Calculated properties

## a-InGaZnO4 (low density, 5.53 g/cc), O atom (bonded to 1 In, 1 Ga and 1 Zn; 3.41 Å from the defect) at interstitial H (charge -1; as a hydroxyl; nearest metals Ga at 2.3 Å, Zn at 2.6 Å, In at 2.8 Å, In at 2.8 Å and Zn at 2.9 Å)
HSE06 on r²SCAN geometries results
remark: such values missed their lab check; a learned potential made the glass; it may ionize in a larger cell; metals trap two of the electrons, and in HSE06 such forms are almost never as stable as charge +1; includes a lasting rearrangement of the glass
C_Q (e²qQ/h) of ¹⁷O: 6.20 MHz